Simulation summary

r2SCAN ΔSCF on r2SCAN+rVV10 geometries predicts that a Cl atom (bonded to Al, and to Ir of the surface) of intact adsorbed AlMeCl2 on Ir(111), with a quarter layer of O in fcc hollows (2×2) (coverage 0.98 per nm²) (remark: its lab check passed, but had no case like this; at best metastable, as a reacted form is lower) has a core-level Cl 2p3/2 binding energy (from the Fermi level, calibrated to one measured line) of 198.37 eV.
HSE06 ΔSCF gives an added Cl atom (bonded to 1 Ga at 2.41 Å and 1 Zn at 2.46 Å with an angle of 142°; 0.6 Å into the amorphous InGaZnO4 from the interface) at an O vacancy with added 2 Cl (charge 0; 0.9 Å into the amorphous InGaZnO4 from the interface) in a stack of a-Al2O3/a-InGaZnO4 stack (remark: atoms' shifts narrowly missed their lab check; one small model of the interface; includes a wider rearrangement of the stack) a core-level Cl 2p3/2 binding energy (from the valence band maximum of amorphous InGaZnO4, calibrated to one measured line) of 196.04 eV.
HSE06 ΔSCF on r2SCAN+rVV10 geometries gives a Cl atom (bonded to Cl) of intact adsorbed Cl2 on bare In0.5Ga0.5As(110) (coverage 0.69 per nm²) (remark: its lab check passed, but had no case like this; the alloy is an ordered stand-in; at best metastable, as a reacted form is lower; less sure, as electrons probably drifted into a level that the hole pulls down) a core-level Cl 2p3/2 binding energy (from the vacuum level of the adsorbate-free surface, calibrated to one measured line) of 201.27 eV.
HSE06 ΔSCF on r2SCAN+rVV10 geometries predicts that a Cl atom (bonded to Si of the surface) of reacted SnCl4 (split into Cl3Sn (on Si) and Cl (on Si)) on silicon (100) surface (2×1) whose dimers each carry one hydrogen atom and one OH group, with all the groups on the same side of the row (surface coverage 0.85 nm⁻²) (remark: its lab check passed, but had no case like this; the surface is metastable, as it has a lower form; other products may be lower) has a core-level Cl 2p3/2 binding energy (from the vacuum level of the adsorbate-free surface, calibrated to one measured line) of 203.72 eV.
RPBE ΔSCF on r2SCAN+rVV10 geometries gives a Cl atom (bonded to Al; Cl-Al 2.18 Å) of intact adsorbed Al2Cl6 on pristine copper (111) substrate (surface coverage 1.14 nm⁻²) (remark: its lab check passed, but had no case like this; partly dissociated, with a bond stretched by over 18%; at best metastable, as a reacted form is lower) a core-level Cl 2p3/2 binding energy (from the Fermi level, calibrated to one measured line) of 198.45 eV.
r2SCAN ΔSCF on HSE06 geometries gives an added Cl atom (bonded to 1 Si at 2.03 Å; 2.4 Å into the amorphous SiO2 from the interface) at a Si dangling bond (backed by two O and one Si) with added Cl (charge 0; 1.8 Å into the amorphous SiO2 from the interface) in a stack of SiO2/strained-Si0.75Ge0.25(110) (in-plane lattice constant of Si) (remark: atoms' shifts narrowly missed their lab check; one small model of the interface) a core-level Cl 2p3/2 binding energy (from the valence band maximum of Si0.75Ge0.25, calibrated to one measured line) of 199.28 eV.
RPBE ΔSCF on r2SCAN+rVV10 geometries gives a Cl atom (bonded to 2 Ta of the surface) of reacted SiCl2 (split into ClSi (on N and Ta) and Cl (on Ta)) on bare cubic TaN(100), distorted (coverage 0.65 per nm²) (remark: its lab check passed, but had no case like this; the thin slab distorts; the surface is metastable, as it has a lower form; includes a rearrangement of the slab; the slab is probably too thin, so it may be 0.4 eV off; other products may be lower) a core-level Cl 2p3/2 binding energy (from the Fermi level, calibrated to one measured line) of 199.11 eV.
RPBE ΔSCF on r2SCAN+rVV10 geometries gives a Cl atom (bonded to 3 Pt of the surface) of reacted HCl (split into Cl (on Pt) and H (on Pt)) on pristine platinum (111) substrate (surface coverage 0.94 nm⁻²) (remark: other products may be lower) a core-level Cl 2p3/2 binding energy (from the Fermi level, calibrated to one measured line) of 198.55 eV.
r2SCAN ΔSCF on r2SCAN+rVV10 geometries gives a Cl atom (in Cl2HSi; bonded to Si; Cl-Si 2.11 Å) of reacted SiHCl3 (split into Cl2HSi (on O) and Cl (on In)) on bare (111) surface of cubic bixbyite In2O3 (surface coverage 0.56 nm⁻²) (remark: its lab check passed, but had no case like this; other products may be lower) a core-level Cl 2p3/2 binding energy (from the vacuum level of the adsorbate-free surface, calibrated to one measured line) of 205.77 eV.
r2SCAN ΔSCF on r2SCAN+rVV10 geometries gives a Cl atom (bonded to B; accepting an H bond from O; one of 2 alike) of intact adsorbed BCl3 on hydroxylated monoclinic HfO2(001), with 7.6 bridging OH per nm² (coverage 0.95 per nm²) (remark: its lab check passed, but had no case like this) a core-level Cl 2p3/2 binding energy (from the vacuum level of the adsorbate-free surface, calibrated to one measured line) of 204.29 eV.
PBEsol ΔSCF on r2SCAN+rVV10 geometries gives a Cl atom (bonded to Si; Cl-Si 2.09 Å; one of 2 alike) of intact adsorbed Si2Cl6 on bare GaN(10-10) (coverage 1.01 per nm²) (remark: its lab check passed, but had no case like this; partly dissociated, with a bond stretched by over 18%; at best metastable, as a reacted form is lower) a core-level Cl 2p3/2 binding energy (from the vacuum level of the adsorbate-free surface, calibrated to one measured line) of 204.60 eV.
r2SCAN ΔSCF on r2SCAN+rVV10 geometries gives a Cl atom (bonded to Si of the surface; one of 2 alike) of reacted Cl2 (split into 2 × Cl (on Si)) on bare Si0.5Ge0.5(100), with buckled dimers (p(2×2)) (coverage 0.82 per nm²) (remark: one random arrangement of the alloy; other products may be lower) a core-level Cl 2p3/2 binding energy (from the vacuum level of the adsorbate-free surface, calibrated to one measured line) of 203.62 eV.